otherwise H-covered 2×1 surface of 3C-SiC(001), reaction SiCl2(g) + CH3* → CH2(SiHCl2)* (insertion in a surface bond) at a surface Si atom, with an H-terminated Si neighbour, 1.52 nm² supercell / r2SCAN+rVV10 (remark: not checked against measurements) / activation barrier (from the adsorbed state) 1.82 eV / transition-state energy (relative to the separated reactants) 1.37 eV / reverse barrier 3.31 eV / overall barrier (largest rise from any state to a later one) 1.82 eV
surface reaction cyclo[CH$_{2}$CH$_{2}$CH$_{2}$CH$_{2}$CH](ads) → cyclo[CH$_{2}$CH$_{2}$CH$_{2}$CHCH](ads) + H(ads) on HfN(100) with mixed Hf/N termination / optB88-vdW//rev-vdW-DF2 (remark: not checked against measurements) / reaction energy (each species adsorbed separately) 0.05 eV
amorphous gallium-zinc oxide (2:1 Ga:Zn), Zn atom (bonded to 4 O; 3.49 Å from the defect) at an O vacancy holding two H (charge 0; as two H on metals; the missing O was bonded to 3 Ga; nearest metals Ga at 1.8 Å, Ga at 2.1 Å, Ga at 2.2 Å, Zn at 3.4 Å and Ga at 3.5 Å) / DFT (r2SCAN) (remark: not checked against measurements; a learned potential made the glass; with the core hole its sign may differ) / initial-state Zn 1s binding-energy shift (relative to its element's mean in the defect-free film) -0.22 eV / initial-state Zn 1s binding-energy shift (relative to the same atom without the defect) -0.01 eV
diamond-cubic Ge (Fd-3m), Bi on Ge's site next to S on Ge's site, at the measured lattice, charge -1, Cs symmetry, local vibrational mode: the highest of 2, an asymmetric Ge-S-Ge stretch / DFT (r2SCAN) / share of the mode's kinetic energy (on the defect's S) 0.78 / share of the mode's kinetic energy (on a Ge 2.27 Å from the defect's S, the higher in share of 2 such) 0.10 / share of the mode's kinetic energy (on a Ge 2.27 Å from the defect's S, the lower in share of 2 such) 0.10 / angle of the motion from a ⟨110⟩ direction (for the defect's S) 0 degrees